Simulation summary

Q: What does DFT-r2SCAN give for Cu8GaGe2 (Immm)?
A: The maximum ρλ over the transport axes is 14.0 ×10⁻¹⁶ Ω m².

Task: estimate the DFT-HSE06 result for RbKRu2S4 (C2, #5).
Answer: calculated E_gap 0.9 eV

Task: estimate the DFT-r2SCAN result for MgMn2S4 (P2/m, #10).
Answer: conduction-band effective mass along b 0.87 m_0 and conduction-band effective mass along the [10−1] axis 4.1 m_0

Task: estimate the DFT-HSE06 result for AgI2Cl4 (Imm2).
Answer: calculated E_gap 0.0 eV

Task: estimate the DFT-r2SCAN result for chalcopyrite MgSiP2.
Answer: hole eff. mass (ab plane) 0.66 m_0 and hole effective mass along the c axis 0.40 m_0

Q: What does DFT-r2SCAN give for RuPd2In3 (P4/mmm)?
A: The imaginary dielectric function ε2 (interband only) at 0.5 eV is 48, the imaginary dielectric function ε2 (interband only) at 0.75 eV is 23, the imaginary dielectric function ε2 (interband only) at 1 eV is 23, the imaginary dielectric function ε2 (interband only) at 1.25 eV is 21, the imaginary dielectric function ε2 (interband only) at 1.5 eV is 16 and the imaginary dielectric function ε2 (interband only) at 2 eV is 11.

Task: estimate the DFT-r2SCAN result for KHg(SCN)3 (P21/m, #11).
Answer: average Bader charge of K 0.90 e, average Bader charge of Hg 0.62 e, average Bader charge of C 0.60 e, average Bader charge of N -1.33 e and average Bader charge of S 0.23 e

Q: What does r2SCAN+rVV10 give for SnPO3F (P21/c)?
A: The bulk modulus B0 is 26 GPa.

Task: estimate the r2SCAN+rVV10 result for K3TaTeSe3 (R3m, #160).
Answer: DOS effective mass md* of the conduction band 2.3 m_0, effective density of states for electrons at T = 300 K 8.8e+19 cm⁻³, energy separation to the next conduction band 0.00 eV, effective mass of holes 1.5 m_0, valence band DOS mass 3.2 m_0 and effective valence band density of states (300 K) 1.4e+20 cm⁻³

Task: estimate the DFT-r2SCAN result for Fe2Rh5Ga (Pbam, #55).
Answer: formation energy per atom -0.3 eV/atom

Q: What does DFT-r2SCAN give for Mg5Au (Cmcm, #63)?
A: The σ_abs/V for a small spherical nanoparticle in water at λ = 400–700 nm is 8.9 μm²/μm³ and the σ_abs/V for a small spherical nanoparticle in water at λ = 700–1350 nm is 1.6 μm²/μm³.

Task: estimate the DFT-r2SCAN result for Co6RhPt (P-6m2).
Answer: magnetic moment 1.6 μB per atom

Task: estimate the DFT-r2SCAN result for TlZnGaO4 (R3m, #160).
Answer: mean atomic volume 12 Å³/atom

Task: estimate the DFT-r2SCAN result for LiSn(CO3)(PO4) (P21/m, #11).
Answer: C–O nearest-neighbor distance 1.23 angstrom, P–O nearest-neighbor distance 1.51 angstrom, Li–O nearest-neighbor distance 1.92 angstrom and Sn–O nearest-neighbor distance 1.99 angstrom

Task: estimate the r2SCAN shifted to the HSE06 gap result for CaTeO3 (Pnma).
Answer: long-wavelength index of refraction 1.96, ion-clamped dielectric constant 3.85, real part of the complex refractive index at 589 nm 2.01, Δn(λ → ∞) 0.132, 589 nm birefringence 0.146 and Abbe no. 29

Task: estimate the r2SCAN + spin-orbit coupling result for C15H11IO4 (P-1, #2).
Answer: spin-orbit-induced spin splitting in the valence band 0.00 meV, valence-band spin-splitting coefficient α 0.00 eV Å, magnitude of the conduction-band spin splitting 0.00 meV and spin-splitting coefficient α for conduction electrons 0.00 eV Å